First-principles data

r2SCAN+U gives monoclinic VCa4O5 in C2/m a formation energy of -3.04 eV per atom.
phonons alone in PBEsol, with the spins held in order, at 300 K gives cubic Ni6Fe2N in Fm-3m a phonon-limited resistivity at 300 K of 45.71 μΩ cm and a phonon-limited mean free path of electrons at 300 K of 13.9 nm.
r2SCAN+U predicts that Cr2TiSnO8 in Imm2 has a density of 5.31 g/cm³ and a states at Fermi level of 0.025 per eV per atom.
DFT-r2SCAN predicts that orthorhombic AlLi2KF6 in Cmcm has a density of 2.43 g/cm³, an energy above competing phases of 27 meV/atom and a cohesive energy of 4.74 eV/atom.